Computed values

* Cu2SiS3, (010) film, about 11 Å thick (on the ordered crystal's own axes), with O for the outermost S: TASK ionization energy 4.25 eV
* Mg-Rh-Pd-Au compound Mg₄RhPd₂Au in R3̄m, neutral V_Au center, 32-atom host supercell, chemical potentials taken from the elemental phases: BLYP (remark: doubtful: it includes the strain energy of another functional's geometry) E_f 0.91 eV
* Rh5Ni, (110) film, about 8 Å thick ({100} on the underlying cubic axes): HISS electronic density of states near the Fermi level (within about 0.2 eV) 1.115 states/eV per atom
* (010) Bi₃AsSe₂ surface in C2/c, 13.8 Å slab: HISS (remark: doubtful: it includes the strain energy of another functional's geometry) surface energy σ 0.06 J m-2
* Ga₄NP₂Sb in Pmm2: optPBE-vdW electronic density of states near the Fermi level (within about 0.4 eV) 0.150 states/eV per atom
* Ir-In compound IrIn₂ in Fm3̄m, (110)-oriented surface, 4.5 Å slab: HSE06 calculated bandgap energy 0.00 eV
* Hf-Zn compound Hf₂Zn in I4/mmm: AM05 electronic density of states near the Fermi level (within about 0.4 eV) 0.732 states/eV per atom
* TbH2O2Cl in P21/m: HSE03 (remark: not the ground state) magnetic moment 1.00 Bohr magnetons per atom
* Ti-Pt-Al compound TiPt₂Al in P4/mmm, neutral Al_Ti center, -1% biaxial (001) strain, 48-atom supercell, elemental reference states: MS-B86bl (remark: doubtful: it includes the strain energy of another functional's geometry) E_f 0.47 eV
* hexagonal YSi₂, Pt_Si center, 1/16 substitution: r2SCAN ΔE_sub -3.67 eV
* L12 Ni₃Fe, Mg_Ni center, 1/24 substitution: PBEsol+DMFT largest paramagnetic-state d-shell local moment at long times 2.500 μB, maximum equal-time d-shell moment 2.725 μB
* osmium bismuth selenide (OsBiSe) in P2₁/c, (010)-oriented surface, 6.4 Å slab: HISS calculated smallest valence-to-conduction band gap at the same k-point 0.902 eV